compound	space group	theory	result
orthorhombic Tl2TiO3	Pnma	r2SCAN+rVV10	pressure coefficient of the mean refractive index 43.63 10⁻³ per GPa; maximum stress-optic constant C 25.97 per TPa; maximum acousto-optic figure of merit M2 for longitudinal waves 112.49 10⁻¹⁵ s³/kg; maximum Brillouin figure of merit n⁷p²/(ρv) 1867 10⁻⁹ m² s/kg
cubic CaSc2O4	Fd-3m	r²SCAN	pressure coefficient of the mean refractive index 0.63 10⁻³ per GPa; maximum stress-optic constant C 2.84 per TPa; maximum acousto-optic figure of merit M2 for longitudinal waves 0.18 10⁻¹⁵ s³/kg; maximum Brillouin figure of merit n⁷p²/(ρv) 23.6 10⁻⁹ m² s/kg
NaW2SbO8	P1	r²SCAN	pressure coefficient of the mean refractive index 37.97 10⁻³ per GPa; maximum acousto-optic figure of merit M2 for longitudinal waves 102.29 10⁻¹⁵ s³/kg; maximum Brillouin figure of merit n⁷p²/(ρv) 1027.6 10⁻⁹ m² s/kg
tetragonal CdGeN2	I-42d	r²SCAN	pressure coefficient of the mean refractive index -8.10 10⁻³ per GPa; maximum stress-optic constant C 7.29 per TPa; maximum acousto-optic figure of merit M2 for longitudinal waves 9.47 10⁻¹⁵ s³/kg; maximum Brillouin figure of merit n⁷p²/(ρv) 463.8 10⁻⁹ m² s/kg
tetragonal zircon BiVO4	I41/amd	r2SCAN+D4	pressure coefficient of the mean refractive index 5.34 10⁻³ per GPa; maximum stress-optic constant C 38.8 per TPa; maximum acousto-optic figure of merit M2 for longitudinal waves 9.18 10⁻¹⁵ s³/kg; maximum Brillouin figure of merit n⁷p²/(ρv) 448.8 10⁻⁹ m² s/kg
wurtzite AlAs	-	r2SCAN+rVV10	pressure coefficient of the mean refractive index -6.82 10⁻³ per GPa; maximum stress-optic constant C 12.77 per TPa; maximum acousto-optic figure of merit M2 for longitudinal waves 7.00 10⁻¹⁵ s³/kg; maximum Brillouin figure of merit n⁷p²/(ρv) 37.3 10⁻⁹ m² s/kg
orthorhombic BaCN2	Pnma	r2SCAN+rVV10	pressure coefficient of the mean refractive index 16.95 10⁻³ per GPa; maximum stress-optic constant C 48.7 per TPa; maximum acousto-optic figure of merit M2 for longitudinal waves 41.23 10⁻¹⁵ s³/kg; maximum Brillouin figure of merit n⁷p²/(ρv) 893 10⁻⁹ m² s/kg
tetragonal K4OBr2	I4/mmm	r2SCAN+rVV10	pressure coefficient of the mean refractive index 13.26 10⁻³ per GPa; maximum stress-optic constant C 5.72 per TPa; maximum acousto-optic figure of merit M2 for longitudinal waves 3.53 10⁻¹⁵ s³/kg; maximum Brillouin figure of merit n⁷p²/(ρv) 81.0 10⁻⁹ m² s/kg
orthorhombic Tl2MoS4	Pnma	r2SCAN+rVV10	pressure coefficient of the mean refractive index 112.69 10⁻³ per GPa; maximum stress-optic constant C 92 per TPa; maximum acousto-optic figure of merit M2 for longitudinal waves 712.37 10⁻¹⁵ s³/kg; maximum Brillouin figure of merit n⁷p²/(ρv) 5012.7 10⁻⁹ m² s/kg
orthorhombic SrSc2O4	Pnma	r²SCAN	pressure coefficient of the mean refractive index 0.93 10⁻³ per GPa; maximum stress-optic constant C 1.18 per TPa; maximum acousto-optic figure of merit M2 for longitudinal waves 0.11 10⁻¹⁵ s³/kg; maximum Brillouin figure of merit n⁷p²/(ρv) 13.0 10⁻⁹ m² s/kg
orthorhombic Cs4SeCl2	Cmmm	r²SCAN	pressure coefficient of the mean refractive index 114.47 10⁻³ per GPa; maximum stress-optic constant C 41.98 per TPa; maximum acousto-optic figure of merit M2 for longitudinal waves 193.10 10⁻¹⁵ s³/kg; maximum Brillouin figure of merit n⁷p²/(ρv) 838.6 10⁻⁹ m² s/kg
monoclinic In3GaS4	Pm	r2SCAN+rVV10	pressure coefficient of the mean refractive index 79.86 10⁻³ per GPa; maximum stress-optic constant C 27.85 per TPa; maximum acousto-optic figure of merit M2 for longitudinal waves 298.51 10⁻¹⁵ s³/kg; maximum Brillouin figure of merit n⁷p²/(ρv) 3817 10⁻⁹ m² s/kg